compound & system & method & remark & result \\
\hline
regular Al-O bond near the interface of Al$_{2}$O$_{3}$-covered Ge(001) & 0.9 Å into the amorphous Al2O3 from interface 1, the upper (001) face of Ge against Al2O3, total charge 0, reaction: Al-O + HF → Al-F + H-O & r2SCAN+rVV10 & one path at one site in one model; not checked against measurements & energy of the initial state relative to the neutral site alone and HF in the gas -0.64 eV \\
O-vacancy defect near the interface between Si$_{4}$O$_{5}$N$_{2}$ and Si(001) & 1.9 Å into the amorphous Si4O5N2 from interface 1, total charge 0, reaction: Si-Si + HF → Si-F + H-Si & RPBE & one path at one site in one model; not checked against measurements & energy of the initial state relative to the neutral site alone and HF in the gas 0.94 eV; energy of the transition state relative to the neutral site alone and HF in the gas 1.50 eV; energy of the final state relative to the neutral site alone and HF in the gas -0.55 eV \\
a regular Hf-O bond near the interface of orthorhombic Hf0.5Zr0.5O2(100) on amorphous SiO2 & 0.2 Å into the orthorhombic Hf0.5Zr0.5O2 from interface 1, total charge 0, reaction: among the atoms of Hf-O + HF, a step that breaks Zr-O, Hf-O, Hf-O, Hf-O, Si-O and F-H and forms Zr-O, Hf-O, Hf-O, Si-F and O-H & r2SCAN+rVV10 & one path at one site in one model; an end point may not be fully relaxed; not checked against measurements & energy of the initial state relative to the neutral site alone and HF in the gas -0.61 eV \\